DFT results

Calculations on the (11-20) rhombohedral ScCu4P2 surface in R-3m (3.9 Å thick film) with HSEsol yield a computed band gap of 0.00 eV.

Calculations on N at the O position (N_O) (site 6 of 8) in triclinic SnO2 in P1 (with 6.25% nitrogen) with DFT-LDA (remark: doubtful) yield a computed widest gap near the Fermi level of 1.141 eV. In experiments on undoped SnO2 (phase not stated), the band gap is 3.6 eV (macroscopic bulk).